According to DFT (r2SCAN), cubic Dy4Rh7Ge6 [Im-3m, #229] has a bare conduction-electron plasma energy Ep of 2.83 eV, a lowest plasmon frequency of 16.95 eV, an αs (opaque sample) of 47 %, a VLT (10 nm film) of 20 % and an absorptive part ε2 of the interband dielectric function averaged from 800 to 2500 nm of 24.
According to DFT (r2SCAN), monoclinic Pt2Ag4Au3 [C2/m, #12] has a 5d-projected electron count per Pt site in the occupied bands of 9.2, a barycentre of the filled part of the Pt 5d band referenced to the Fermi energy of -2.42 eV, a 4d-projected electron count per Ag site in the occupied bands of 9.9, a barycentre of the filled part of the Ag 4d band referenced to the Fermi energy of -4.52 eV, a 5d-projected electron count per Au site in the occupied bands of 9.8 and a barycentre of the filled part of the Au 5d band referenced to the Fermi energy of -4.25 eV.
At the r²SCAN+rVV10 level, C6H9KO8 [P21] shows a splitting of the top two valence bands of 0.00 eV.
At the DFT (r2SCAN) level, rhombohedral Ti3Mo3Ga2 [R32, #155] shows a mean Bader charge on titanium atoms of 1.15 e, a mean Bader charge on molybdenum atoms of -0.55 e and a mean Bader charge on gallium atoms of -0.90 e.
At the r²SCAN+rVV10 shifted to the HSE06 gap level, tetragonal Ba4SbAsO [I4mm, #107] shows a calculated absorption onset relative to the band gap of 0.03 eV, a lowest photon energy with direct absorption coefficient α_dir ≥ 10 μm⁻¹ of 2.19 eV, an α_direct at λ = 589 nm of 8.0 per μm and a maximum theoretical PV efficiency for a 0.5-micrometer-thick absorber (direct absorption only) of 31.5 %.
According to hybrid DFT (HSE06), monoclinic TaSeBr [C2/m, #12] has a calculated fundamental gap including spin–orbit effects of 0.00 eV.
According to DFT (r2SCAN), cubic CoGe2 [Fm-3m, #225] has an average Bader volume of Co of 12.4 Å3 and an average Bader volume of Ge of 15.8 Å3.
According to r²SCAN+rVV10, Ag(C6H4N2)2(NO3) [C2] has an E_above_hull of 428 meV/atom, an atomisation energy per atom of 5.04 eV per atom and a theoretical density of 2.06 g cm⁻³.
According to DFT (r2SCAN), monoclinic Ag2F3 [C2/c, #15] has a shear modulus of elasticity of 12.2 GPa, an elastic modulus of 34.0 GPa, a Poisson's ratio of 0.39, a theoretical density of 6.20 g cm⁻³, a bulk modulus of 40.5 GPa and a universal elastic anisotropy (AU) of 2.3.
According to DFT (r2SCAN), Mn [P4132] has a DOS(EF) of 0.32 per eV per atom.
According to r²SCAN+rVV10, triclinic PdC10N2H8Br2Cl2 [P-1, #2] has a me* at 8° from b of 8.4 m₀ and an electron effective mass at 14° from the normal to the ab plane of 47 m₀.
According to hybrid DFT (HSE06), tetragonal MnOF [P4_12_12, #92] has a magnitude of the largest Mn magnetic moment within atomic spheres of 3.38 μ_B.